First-principles data

Compound & Space group & Case & Functional & Remark & Result \\
\hline
vapor-phase abstraction reaction of Nb(CH3)3Cl2 with hydrogen atoms producing Nb(CH3)3Cl and HCl & - & - & ωB97X-D3(BJ) & - & Nb-Cl distance (reacting bond in the first reactant) 2.32 Å; Nb-Cl Mayer bond order (reacting bond in the first reactant) 1.15; Hirshfeld charge on the Nb in the first reactant 0.79 e \\
amorphous In2O3 & - & H atom (neighbours In at 1.83 Å (which has 4 O), In at 2.23 Å (5 O); nearest O at 2.67 and 2.70 Å) at interstitial H (charge -1; as H on metal; nearest metals In at 1.8 Å, In at 2.2 Å, In at 2.8 Å, In at 3.4 Å and In at 3.5 Å) & HSE06 on r2SCAN geometries & such values missed their lab check, which had only other elements; a learned potential made the glass; usually not the lowest form at this charge & quadrupole coupling C_Q of ²H 0.038 MHz; field-gradient asymmetry η 0.40 \\
gaseous SiMe2(SH) & - & name: dimethyl(sulfanyl)silicon & ωB97X-D3(BJ) & - & Hirshfeld charge on the Si atom 0.24 e; Hirshfeld charge on each methyl ligand -0.07 e; Hirshfeld charge on the sulfanyl ligand -0.09 e; Hirshfeld spin population on the Si atom 0.69; Hirshfeld spin population on each methyl ligand 0.08; Hirshfeld spin population on the sulfanyl ligand 0.13 \\
an intermediate of the gas-phase ligand exchange HfI4 + AlCl3 → HfClI3 + AlCl2I & - & singlet, with both the old and the new bonds & ωB97M-V//ωB97X-D3(BJ) & not checked against measurements & enthalpy at 298 K relative to the separated reactants -91.1 kJ/mol \\
CoH(PF2)(PF3)2/CoAl(110) with mixed Al/Co termination & - & - & r2SCAN+rVV10//rev-vdW-DF2 & the same calculation in rev-vdW-DF2 missed its lab check; the program warned about an electronic state; some starts fell apart, so it may be short-lived; the slab's lower magnetic state isn't used & formation energy (against Co(s), HF(g), PH3(g) and H2(g)) -8.83 eV \\
amorphous SiO2 with 4.1×10¹⁴ OH/cm² & - & reaction [C2H2N3]* + Ru(EtCp)2 → EtCp* + [C2H2N3]Ru(EtCp) (Ru(EtCp)2 = bis(ethylcyclopentadienyl)ruthenium) at a full inhibitor layer of 1,2,4-triazole (bound by triazole + OH* → C2H2N3* + H2O; 3.4 per nm²), less one molecule per cell,, cell footprint 1.45 nm², gas pressure set to 10 Pa & transition-state theory on ωB97M-V//r2SCAN+rVV10 & not checked against measurements; a higher saddle may lie on the way; from a constrained structure, not a true saddle; one patch of a glass that a learned potential made; the slab has a lower form; with estimated vibrations & log10 of the rate constant of the reaction from the adsorbed state in s⁻¹ (250 °C) -25.3 \\
wurtzite ZnO & P63mc & interstitial Li, charge +1, no free-carrier scattering, 1e20 defects/cm³ & r2SCAN + T-matrix and Boltzmann transport & this method missed its lab check on dopants that give free carriers; the defect's scattering is probably a little low; the longest shear waves are probably too slow & mean phonon-defect scattering rate (0.5 THz) 0.016 ns⁻¹; mean phonon-defect scattering rate (1 THz) 0.26 ns⁻¹ \\
a-Si3N4 with an areal density of 4.3 per nm² for NH2 and 4.3 per nm² for NH & - & reaction [CH3O3S]* + Ru(tmm)(CO)3 → [CH3O3S]Ru(tmm)(CO)2* + CO (Ru(tmm)(CO)3 = tricarbonyl(trimethylenemethane)ruthenium) at a full inhibitor layer of methanesulfonic acid (bound by MeSO3H + NH2* → CH3SO3* + NH3; 3.4 per nm²), cell footprint 1.16 nm², gas pressure set to 10 Pa & transition-state theory on HSE06-D3(BJ)//r2SCAN+rVV10 & not checked against measurements; an unconfirmed saddle; its edge-sharing tetrahedra may be unusually reactive; one patch of a glass that a learned potential made; the slab has a lower form; with estimated vibrations & log10 of the net rate per site in s⁻¹, ignoring competing reactions (150 °C) -16.2; log10 of the net rate per site in s⁻¹, ignoring competing reactions (250 °C) -13.1; log10 of the net rate per site in s⁻¹, ignoring competing reactions (350 °C) -11.0 \\
m-hafnium dioxide & - & Ta_i & DD-RSH-CAM & a lower state may be missing; spin-orbit coupling matters here, and is left out; less sure for a partly filled d or f shell; an unsure finite-size correction; this method missed its lab check & transition level above valence band (+5/+4) 2.88 eV; transition level below conduction band (+5/+4) 3.90 eV \\
bare rutile SnO2(110) & - & ordered monolayer of the thiol C12H26S (R-SH → RS* + H*, R = dodecyl, H* on a surface anion), packing density 3.11 molecules/nm², 2 per supercell & r2SCAN+rVV10 on rev-vdW-DF2 geometries & this kind of calculation missed its lab check; sensitive to the slab's thickness; such changes were mostly too negative & change in work function on coating (the step in the vacuum level, with no band bending) -1.42 eV \\
rutile-structured TiO2 with Y-for-Ti and F-for-O substitutions (1 and 1, respectively, per 16-f.u. supercell) & - & lowest-energy arrangement identified, zero stress, space group Cm (No. 8), axes of the ideal rutile cell with a ≤ b & PBEsol on r2SCAN+rVV10 geometries & not checked against measurements; the rutile cell can't hold a distortion that may lower it & mean Born effective charge of Ti along a 6.03 e; mean Born effective charge of Ti along b 6.03 e; mean Born effective charge of Ti along c 7.36 e; mean Born effective charge of Y along a 4.37 e; mean Born effective charge of Y along b 4.37 e; mean Born effective charge of Y along c 4.85 e \\
Co self-adatom on Co(0001) with 25 at.% Bi in the outermost layer & - & - & RPBE & the same calculation in r2SCAN+rVV10 missed its lab check on metal adatoms; the adatom is metastable, as it's lower once it enters or rearranges the surface; the added element's arrangement is assumed & adsorption energy from the free atom (negative if bound) -2.954 eV \\